First-principles data

DD-PBE0 gives oxygen vacancy in amorphous In–Ga–Zn–O (In:Ga:Zn = 10:1:1) (177-atom sample no. 3) (remark: a learned potential made the glass; not checked against measurements; corrected for the glass's own relaxation) a (+2/0) charge transition level below the conduction band minimum, between the most stable site of each charge state of -0.46 eV.
DFT (LDA) predicts that polar orthorhombic (Pca21) HfO2 with Ce on 6.25% of the cation sites ((111) film at +3% biaxial strain, one quasi-random Hf30Ce2O64 cell, uniform polarization reversal with oxygen crossing the cation planes, through Pbcm) (remark: not checked against measurements) has a ferroelectric switching barrier of 181.9 meV per formula unit, a ΔE(reversed − initial), same dopant site occupancy of -9.9 meV per formula unit and a P_s = ΔP/2 along the c axis of 74.6 μC cm⁻².
scalar-relativistic r2SCAN predicts that an isolated Na⁰–Ga⁰ atom pair (lowest electronic state found, head-on collision, by centre-of-mass energy) (remark: not checked against measurements) has a distance of closest approach at 1000 eV of 0.4381 angstrom and a distance of closest approach at 3000 eV of 0.2886 angstrom.
DFT (PBEsol) predicts that a single Ru adatom on a single pseudomorphic layer of Zn on Cu(100) (remark: the same calculation in r2SCAN+rVV10 missed its lab check on metal adatoms; the adatom is metastable, as it's lower once it enters or rearranges the surface; the adatom is partly embedded, or the surface buckles under it; functionals disagree on its spin; the added element's arrangement is assumed) has an energy of adsorption from the free atom (negative for stable adsorption) of -5.198 eV.
scalar-relativistic r2SCAN gives an isolated Mn⁰–Ag⁰ atom pair (lowest electronic state found, positive if the Ag end is positive) an electric dipole moment at an internuclear distance of 0.6 Å of -1.77 D, an electric dipole moment at an internuclear distance of 0.7 Å of -1.65 D, an electric dipole moment at an internuclear distance of 0.8 Å of -1.75 D, an electric dipole moment at an internuclear distance of 0.9 Å of -1.90 D, an electric dipole moment at an internuclear distance of 1 Å of -1.93 D and an electric dipole moment at an internuclear distance of 1.1 Å of -1.64 D.
DFT (PBEsol) predicts that polar orthorhombic Hf0.5Zr0.5O2 containing Si on 6.25% of cation sites and uncompensated V_O on 1.56% of O sites (stress-free, one quasi-random Hf15Zr15Si2O63 cell) (remark: not checked against measurements) has an a-axis lattice parameter of 5.261 angstrom, a b-axis lattice constant of 5.018 angstrom and a c-axis length of 5.037 angstrom.
DFT (r2SCAN) gives an O atom (bonded to 2 In and 2 Zn; 2.88 Å from the defect) at an O vacancy holding two H (charge 0; as two H on metals; the missing O was bonded to 1 In and 3 Zn; nearest metals Zn at 1.9 Å, In at 2.0 Å, Zn at 2.1 Å, Zn at 2.9 Å and Zn at 3.1 Å) in low-density a-InGaZnO4 (ρ = 4.75 g/cm³) (remark: such values missed their lab check; a learned potential made the glass) an oxygen-17 quadrupolar coupling C_Q of -3.06 MHz and an asymmetry parameter η of the electric field gradient tensor of 0.72.
harmonic transition-state theory on optB88-vdW//rev-vdW-DF2 gives MoCl2(ads) → MoCl(ads) + Cl(ads) on Mo(110) at an I precoverage of 6.2 nm⁻² (1.12 nm² cell) (remark: the same calculation in rev-vdW-DF2 missed its lab check on clean surfaces' barriers) a log10 k_f(200 °C) in s⁻¹ of 7.9, a log10 k_f(300 °C) in s⁻¹ of 8.7, a log10 k_f(400 °C) in s⁻¹ of 9.2 and a log10 of the reverse rate constant in s⁻¹ at 300 °C, per site at unit coverages of 3.8.